Calculations on Sc4In2GaAlN8 (Cm) with r2SCAN+rVV10 (remark: doubtful: it includes the strain energy of another functional's geometry) yield an energy of mixing from Sc4In3AlN8 and Sc4Ga3AlN8 in the Cm structure of 6.215 meV/atom.